crystal & system & theory & remark & mean energy of the lowest minority-spin V d level in the conduction band (above the valence band edge) [eV] & bottom of the lowest minority-spin V d level in the conduction band (above the valence band edge) [eV] & top of the lowest minority-spin V d level in the conduction band (above the valence band edge) [eV] & filling of the lowest minority-spin V d level in the conduction band [%] & share on V of the lowest minority-spin V d level in the conduction band [%] \\
\hline
heavily doped SiGe (F-43m) with 3.12% substitution of Ge by V ([V] = 7.3×10²⁰ cm⁻³) & ordered alloy, periodic array of neutral dopants, at the undoped r2SCAN lattice, no spin-orbit coupling & LAK on r2SCAN geometries & not checked against measurements & 2.16 & 1.66 & 2.76 & 0.0 & 37 \\